Compound  Symmetry  Case  Method  Result
orthorhombic AgCNS  -  (001)-plane biaxial strain: +2%  r2SCAN  longest S–X distance (X = first-shell neighbor) 1.646 Å; out-of-plane strain normal to (001) -2.862 %
NbSn2Se2S4  C2/m  (001)-plane biaxial strain: +1.5%  r2SCAN+D3(BJ)  longest S–X distance (X = first-shell neighbor) 2.625 Å; out-of-plane strain normal to (001) -0.707 %
CuAg3Zn2Si2S8  P1  uniaxial strain ∥ [010]: +1%  r2SCAN  longest S–X distance (X = first-shell neighbor) 2.580 Å; average transverse strain -0.345 %
C4H6N2S2Sn  Pmmn  P = 1 GPa  HSE06+D3  longest S–X distance (X = first-shell neighbor) 1.593 Å; relative volume change -7.444 %
SO2  Aea2  P = 6 GPa  HSE06+D3  longest S–X distance (X = first-shell neighbor) 1.423 Å; relative volume change -27.32 %
C28H30O2S2  P-1  P = 1.5 GPa  r2SCAN+D3(BJ)  longest S–X distance (X = first-shell neighbor) 1.744 Å; relative volume change -8.976 %
Ag2SiS3  P21/c  +1% biaxial strain in the (001) plane  r2SCAN  longest S–X distance (X = first-shell neighbor) 2.180 Å; out-of-plane strain normal to (001) -1.215 %
Pb5SSe4  C2/m  (001)-plane biaxial strain: -1%  HSE06  longest S–X distance (X = first-shell neighbor) 3.020 Å; out-of-plane strain normal to (001) 0.693 %
PSF3  Pmn21  at 4 GPa  HSE06+D3  longest S–X distance (X = first-shell neighbor) 1.852 Å; relative volume change -23.18 %
Pb6STe5  C2/m  (010)-plane biaxial strain: -2%  r2SCAN  longest S–X distance (X = first-shell neighbor) 3.070 Å; out-of-plane strain normal to (010) 1.426 %
Sn4S3Te  Amm2  -  r2SCAN  longest S–X distance (X = first-shell neighbor) 3.335 Å
S  P2_1/c  uniaxial strain ∥ [001]: -2.4%  HSE06+D3  longest S–X distance (X = first-shell neighbor) 2.052 Å; average transverse strain 0.414 %